Zr<sub>2</sub>TiN in P6<sub>3</sub>/mmc, No. 194; PET-OMAD-S (machine-learned potential); G<sub>Hill</sub>: 63.63 GPa; Young's modulus (Voigt–Reuss–Hill average): 163.2 GPa; elastic stiffness coefficient c<sub>11</sub>: 239.8 GPa; elastic stiffness coefficient c<sub>12</sub>: 91.03 GPa; elastic stiffness coefficient c<sub>13</sub>: 62.29 GPa; elastic stiffness coefficient c<sub>33</sub>: 220.4 GPa
Ca2MgAl2Se6 in P1; PET-OMat-S (machine-learned potential); G<sub>Hill</sub>: 10.74 GPa; Young's modulus (Voigt–Reuss–Hill average): 28.32 GPa; Γ-point frequency of the computational cell's topmost phonon branch: 376.1 cm^-1; VRH Poisson's ratio: 0.318; longitudinal sound velocity v<sub>l</sub> (polycrystalline): 3.595 km/s; transverse sound velocity v<sub>t</sub> of the polycrystalline aggregate: 1.856 km/s
RbZnGaBr<sub>6</sub> in P312, No. 149; vdW-DF3-opt2; G<sub>Hill</sub>: 7.26 GPa; Young's modulus (Voigt–Reuss–Hill average): 19.31 GPa; elastic stiffness coefficient c<sub>11</sub>: 39.26 GPa; elastic stiffness coefficient c<sub>12</sub>: 18.45 GPa; elastic stiffness coefficient c<sub>13</sub>: 13.49 GPa
LuInTe2 in R3m; DFT-PBEsol; G<sub>Hill</sub>: 20.33 GPa; Young's modulus (Voigt–Reuss–Hill average): 50.73 GPa; elastic stiffness coefficient c<sub>11</sub>: 53.14 GPa; elastic stiffness coefficient c<sub>12</sub>: 17.96 GPa; elastic stiffness coefficient c<sub>13</sub>: 23.09 GPa; elastic stiffness coefficient c<sub>33</sub>: 71.62 GPa